First-principles data

crystal & symmetry & theory & result \\
\hline
orthorhombic SnGdGe & Cmcm & r²SCAN & unscreened plasma energy of free electrons 4.90 eV; least unscreened plasma energy over polarisations 2.59 eV; lowest plasmon 14.46 eV; plasmonic quality −ε1/ε2 at 633 nm 0.06; sunlight absorbed by an opaque piece 42 %; daylight through a 10 nm film 29 % \\
tetragonal Al$_4$CuNi$_3$ & P4/mmm & r²SCAN & resistivity times mean free path along worst axis 11.1 ×10⁻¹⁶ Ω m² \\
orthorhombic CoVNb & Imma & r²SCAN & plasma frequency 3.05 eV; rms Fermi velocity 2.36 ×10⁵ m/s; resistivity times mean free path 13.6 ×10⁻¹⁶ Ω m²; lowest plasma frequency 2.99 eV; highest plasma frequency 3.16 eV; resistivity times mean free path along best axis 12.7 ×10⁻¹⁶ Ω m² \\
Ca3Ag4Al7 & C2/m & r²SCAN & reflectance (450 nm) 66 %; reflectance (550 nm) 66 %; reflectance (633 nm) 67 %; reflectance (650 nm) 67 % \\
TaNbO5 & Cc & r²SCAN & r2SCAN gap without the coupling 3.31 eV \\
Rb3SbH2 & P-1 & r2SCAN+rVV10 & formation energy -0.35 eV per atom \\
Sc6Sb3As2Te & C2/m & r²SCAN & colour CIELAB (L*) 69; colour CIELAB (a*) 2; colour CIELAB (b*) -4; colour CIELAB (C*) 5 \\
tetragonal AuPtW & P4/nmm & r²SCAN & elastic constant (C11) 413 GPa; elastic constant (C12) 137 GPa; elastic constant (C13) 161 GPa; elastic constant (C33) 279 GPa; elastic constant (C44) 37.1 GPa; elastic constant (C66) 34.7 GPa \\
tetragonal OsK$_2$O$_2$Br$_4$ & I4/mmm & r2SCAN+rVV10 & mean Bader basin volume (K) 21.1 Å³; mean Bader basin volume (Os) 13.0 Å³; mean Bader basin volume (O) 18.3 Å³; mean Bader basin volume (Br) 35.0 Å³ \\
monoclinic Ag$_2$MgBa$_2$ & C2/m & r²SCAN & nearest neighbours (Ag–Ag) 2.88 Å; nearest neighbours (Mg–Ag) 2.90 Å; nearest neighbours (Ba–Ag) 3.41 Å \\
tetragonal Pt$_2$IrRh$_5$ & I4/mmm & r²SCAN & reflectance (450 nm) 76 %; reflectance (550 nm) 80 %; reflectance (633 nm) 81 %; reflectance (650 nm) 81 % \\
cubic SnZnNi$_2$ & Fm$\bar{3}$m & r²SCAN & mean Bader basin volume (Ni) 12.7 Å³; mean Bader basin volume (Zn) 11.8 Å³; mean Bader basin volume (Sn) 16.5 Å³ \\